Computed values

Calculations on a free-standing (001) slab of polar orthorhombic (Pca21) ZrO₂ with 8 cation layers (polar c axis, 2 H₂O adsorbed on each surface per 27 Å² cell, surfaces labeled by the as-cut polarization) with PBEsol on r2SCAN+rVV10 geometries (remark: not checked against measurements; the film left that phase as it relaxed, and what it became depends on the search; sensitive to the arrangement of H) yield a vacuum level difference between the polar faces (positive minus negative) of 0.00 eV. With PBEsol on r2SCAN+rVV10 geometries, we obtain for a free-standing (101) slab of polar orthorhombic (Pca21) Hf₀.₅Zr₀.₅O₂ with 6 cation layers (polar axis along c, alternating Hf and Zr planes, clean surfaces) (remark: not checked against measurements; it may have no barrier to the lower form; only metastable) a vacuum level difference between the polar faces (positive minus negative) of -0.80 eV. With r2SCAN+rVV10, we obtain for a free-standing wurtzite (P6_3mc) ZnO(0001) slab with 6 cation layers ((2×2) cell, OH⁻(ads) on the (+) face, H⁺(ads) on the (−) face, 2 of each per 36 Å²) (remark: not checked against measurements; sensitive to the arrangement of H) a vacuum level difference between the polar faces (positive minus negative) of -0.53 eV. With r2SCAN on r2SCAN+rVV10 geometries, we obtain for a free-standing wurtzite (P6_3mc) GaN(0001) slab with 7 cation layers ((2×2) cell, OH⁻(ads) on the (+) face, H⁺(ads) on the (−) face, 3 of each per 35 Å²) (remark: not checked against measurements; sensitive to the arrangement of H) a vacuum level difference between the polar faces (positive minus negative) of 0.97 eV.